dyscrasite (Ag3Sb) (Pmm2), substitutional Cd impurity at the Ag site (site 3 of 3), 1 in 24
functional: PBEsol
substitution energy: -0.04 eV